Within r²SCAN+SOC, the (001) surface plane of intermetallic CaRu$_4$Sn$_6$ [No. 121] (4.9 Å film) (remark: doubtful) is found to have an average DOS within approximately ±0.2 eV of the Fermi level of 1.013 states/eV per atom. Within HSE12, a film with its surfaces parallel to the (100) planes of intermetallic LaIrSn$_3$ (about 10 Å thick (on the ordered crystal's own axes)) is found to have an average DOS within approximately ±0.2 eV of the Fermi level of 0.350 states/eV per atom. Within HSE, the (100) surface of Ba2Sr3Pd [Immm] (8.8 Å film) is found to have an average DOS within approximately ±0.2 eV of the Fermi level of 0.727 states/eV per atom. The (110) surface plane of intermetallic PdAgZn$_2$ [No. 225] (8.7 Å film) was studied in TM (remark: doubtful), where its average DOS within approximately ±0.2 eV of the Fermi level equals 0.356 states/eV per atom. The (11-20) surface of HfTiNbN3 [P3m1] (6.2 Å film) was studied in GGA-PBEsol, where its average DOS within approximately ±0.2 eV of the Fermi level equals 0.534 states/eV per atom. Within GGA-PBEsol, the (001) surface plane of intermetallic BaPdZn$_2$ [No. 63] (15.1 Å film) is found to have an average DOS within approximately ±0.2 eV of the Fermi level of 0.493 states/eV per atom. The (10-10) surface plane of intermetallic Ag$_5$Al [No. 189] (8.6 Å film) was studied in GGA-PBEsol (remark: doubtful), where its average DOS within approximately ±0.2 eV of the Fermi level equals 0.379 states/eV per atom. intermetallic TiCoPtGa [No. 119] was studied in GGA-PBEsol, where its average DOS within approximately ±0.2 eV of the Fermi level equals 0.453 states/eV per atom, its mean Fermi speed equals 2.167 10⁵ m/s, its G$_H$ equals 73.78 GPa, its Young's modulus (Voigt–Reuss–Hill average) equals 198.2 GPa, its C$_{11}$ equals 255.9 GPa and its C$_{12}$ equals 199.4 GPa. The (100) surface plane of intermetallic Ta$_8$Rh [No. 139] (9.7 Å film) was studied in GGA-PBEsol, where its average DOS within approximately ±0.2 eV of the Fermi level equals 1.029 states/eV per atom. Within r²SCAN, TiW$_2$CrN$_2$ (titanium tungsten chromium nitride) [No. 99] is found to have an average DOS within approximately ±0.2 eV of the Fermi level of 0.326 states/eV per atom. A film with its surfaces parallel to the (001) planes of intermetallic SrMgZn (about 8 Å thick (on the ordered crystal's own axes), with Ba for the outermost Sr) was studied in LDA+U+SOC, where its average DOS within approximately ±0.2 eV of the Fermi level equals 0.819 states/eV per atom. Within LDA, intermetallic Ca$_3$PtAl$_3$Sn$_2$ [No. 189] is found to have an average DOS within approximately ±0.2 eV of the Fermi level of 0.373 states/eV per atom. The (10-10) surface plane of Sc$_3$NiGa$_3$Ge$_2$ (scandium nickel gallium germanide) [No. 189] (5.7 Å film) was studied in HSEsol, where its average DOS within approximately ±0.2 eV of the Fermi level equals 0.271 states/eV per atom. Within r²SCAN, a film with its surfaces parallel to the (110) planes of WRu$_2$Si (tungsten ruthenium silicide) (about 8 Å thick (on the ordered crystal's own axes), with Ni for the outermost Ru) (remark: doubtful) is found to have an average DOS within approximately ±0.2 eV of the Fermi level of 0.560 states/eV per atom. Within HSE, the (110) surface of LaNi2GeSb [P4/nmm] (8.6 Å film) is found to have an average DOS within approximately ±0.2 eV of the Fermi level of 0.472 states/eV per atom. Within HSE, the (110) surface of Ca5Ag4Zn [P4/mmm] (5.2 Å film) (remark: doubtful) is found to have an average DOS within approximately ±0.2 eV of the Fermi level of 0.672 states/eV per atom. The (11-20) surface of Ti4N3 [R-3m] (5.9 Å film) was studied in optPBE-vdW, where its average DOS within approximately ±0.2 eV of the Fermi level equals 0.750 states/eV per atom. A film with its surfaces parallel to the (100) planes of La$_2$ScGe$_2$ (lanthanum scandium germanide) (about 8 Å thick (on the ordered crystal's own axes), with Lu for the outermost La) was studied in GGA-PBEsol, where its average DOS within approximately ±0.2 eV of the Fermi level equals 1.064 states/eV per atom. Within vdW-DF-C09, the (100) surface of YRuO3 [Pnma] (8.7 Å film) is found to have an average DOS within approximately ±0.2 eV of the Fermi level of 0.773 states/eV per atom, a spin polarization near the Fermi level of -10.92 % and a max. atomic spin moment m$_s$ of 0.194 μB. Within GGA-PBEsol, the (10-10) surface plane of intermetallic Y$_3$ZnGa$_2$ [No. 164] (8.6 Å film) is found to have an average DOS within approximately ±0.2 eV of the Fermi level of 0.708 states/eV per atom. Within r²SCAN, the (10-10) surface plane of intermetallic Mg$_3$La$_3$IrPd$_2$ [No. 189] (19.4 Å film) is found to have an average DOS within approximately ±0.2 eV of the Fermi level of 0.705 states/eV per atom. The (110) surface plane of intermetallic MgTi$_4$Rh$_5$ [No. 123] (4.4 Å film) was studied in optB88-vdW, where its average DOS within approximately ±0.2 eV of the Fermi level equals 0.714 states/eV per atom. A 2D sheet of Zr$_2$WTiTe$_8$ (zirconium tungsten titanium telluride) [No. 12] (2 layers) was studied in LDA, where its average DOS within approximately ±0.2 eV of the Fermi level equals 0.625 states/eV per atom. Within r²SCAN+SOC, the (100) surface plane of InGa$_2$N$_2$As [No. 44] (6.9 Å film) is found to have an average DOS within approximately ±0.2 eV of the Fermi level of 0.044 states/eV per atom. intermetallic La$_2$AuCu [No. 31] was studied in GGA-PBEsol, where its average DOS within approximately ±0.2 eV of the Fermi level equals 0.745 states/eV per atom. The (100) surface plane of intermetallic Y$_2$Au$_2$Bi [No. 127] (11.8 Å film) was studied in r²SCAN+rVV10 (remark: doubtful), where its average DOS within approximately ±0.2 eV of the Fermi level equals 0.629 states/eV per atom. Within vdW-DF2, the (001) surface plane of LaRhGe$_2$ (lanthanum rhodium germanide) [No. 63] (6.5 Å film) is found to have an average DOS within approximately ±0.2 eV of the Fermi level of 0.608 states/eV per atom. A film with its surfaces parallel to the (100) planes of intermetallic Au$_8$Ag$_3$ (about 13 Å thick ({510} on the underlying cubic axes), with Hg for the outermost Au) was studied in TM, where its average DOS within approximately ±0.2 eV of the Fermi level equals 0.265 states/eV per atom. Within HISS, the (100) surface plane of intermetallic HfTi$_2$Ga$_2$ [No. 127] (14.4 Å film) is found to have an average DOS within approximately ±0.2 eV of the Fermi level of 0.712 states/eV per atom. Within PBEsol+SOC, the (010) surface plane of intermetallic MnFe$_2$Ga [No. 71] (4.0 Å film) is found to have an average DOS within approximately ±0.2 eV of the Fermi level of 0.981 states/eV per atom, a max. atomic spin moment m$_s$ of 3.369 μB and a maximum on-site orbital magnetic moment (absolute value) of 0.045 μB. Within GGA-PBEsol, La$_2$RhAl$_4$Ge$_2$ (lanthanum rhodium aluminum germanide) [No. 139] is found to have an average DOS within approximately ±0.2 eV of the Fermi level of 0.475 states/eV per atom, a G$_H$ of 55.62 GPa, a Young's modulus (Voigt–Reuss–Hill average) of 137.5 GPa, a C$_{11}$ of 168.0 GPa, a C$_{12}$ of 50.43 GPa and a C$_{13}$ of 40.46 GPa. Within LDA, a film with its surfaces parallel to the (100) planes of intermetallic NbNi$_8$ (about 11 Å thick ({110} on the underlying cubic axes), with Co for the outermost Ni) is found to have an average DOS within approximately ±0.2 eV of the Fermi level of 1.332 states/eV per atom, a spin polarization near the Fermi level of -49.79 % and a max. atomic spin moment m$_s$ of 1.810 μB.